formula; functional; remark; height of the S atom above the sheet's outer atomic plane (charge -1) [Å]; Bader charge of the S atom (charge -1) [e]
single S atom adsorbed on a suspended 2H-WSe2 monolayer; hybrid DFT (HSE06); "the same atoms are lower as another defect; such sites, shapes and spins missed their lab check"; 2.21; -0.55